Calculated properties

NbPtCu3Ni [R3m] by DFT (PBEsol) → energy relative to the composition-weighted average of NbPtCu₄ and NbPtNi₄ in their F4̄3m forms -4.242 meV atom⁻¹